First-principles data

r2SCAN+U gives triclinic NiV₂O₆ (T = 300 K) a percentage ratio of third-order to harmonic forces under classical thermal sampling of 15, a percent of heat-carrying phonon scattering due to four-phonon processes of 5 and a percent of lattice heat conduction due to interband phonon tunneling of 9. r2SCAN+U gives Ag1 Mn3 O8 in C2/m, no. 12 (T = 300 K) a percentage ratio of third-order to harmonic forces under classical thermal sampling of 18, a percent of heat-carrying phonon scattering due to four-phonon processes of 12 and a percent of lattice heat conduction due to interband phonon tunneling of 8.